First-principles data

Crystal & Symmetry & Case & Theory & Remark & Result \\
\hline
Ba$_2$Mg$_4$Sn$_3$Ge & C222, no. 21 & - & HSE & - & density of states within about 0.4 eV of the Fermi energy 0.219 states/eV per atom \\
In2Ga6N7Sb & Pm & C substituting for N (site 5 of 7), 1 in 14 & HSE & - & density of states within about 0.4 eV of the Fermi energy 0.059 states/eV per atom \\
Co$_8$Ni$_3$ & C2/m, no. 12 & - & r²SCAN & - & density of states within about 0.4 eV of the Fermi energy 0.835 states/eV per atom; electron spin polarization in an energy window around E$_F$ -68.82 %; largest local spin magnetic moment μ$_{spin}$ 1.976 μB \\
Ca$_6$AgGa$_5$ & Cmmm, no. 65 & neutral Ca self-interstitial, 36-atom cell & HSE & - & density of states within about 0.4 eV of the Fermi energy 0.401 states/eV per atom \\
L12 VCo$_3$ & - & substitutional Ga on the Co site, 1 in 24 & HSE & - & density of states within about 0.4 eV of the Fermi energy 0.344 states/eV per atom \\
Ti$_2$NbSn & Fm-3m, no. 225 & substitutional In on the Sn site, 1 in 8 & v2-sregTM & - & density of states within about 0.4 eV of the Fermi energy 0.800 states/eV per atom \\
PdZn2F6 & P-31m & neutral Xe interstitial, 27-atom cell & GGA-PBEsol & doubtful: a missing or small moment may come from starting with too little spin, or none & density of states within about 0.4 eV of the Fermi energy 0.205 states/eV per atom \\
hcp Ag & P63/mmc & In substituting for Ag, 1 in 36 & HSE & doubtful & density of states within about 0.4 eV of the Fermi energy 0.201 states/eV per atom \\